The band of the umbrella of CH3 bonded to C (mixed with the wag of CH2 bonded to C and N; one mode per cell) at the reacting site after the step O-H* + (O)2Hf(NEtMe)2* → (O)3Hf(NEtMe)* + HNEtMe (earlier: Hf(NEtMe)4 binds at O-H and loses NEtMe as HNEtMe, then the grafted group loses NEtMe as HNEtMe to another O-H) on amorphous SiO2 with 4.1 OH per nm² (1.5 nm² cell) was studied in PBEsol (remark: not checked against measurements; one small patch, and a learned potential made the glass; the product may have lower forms), where its IR intensity per cell with the field normal to the surface equals 12 km/mol.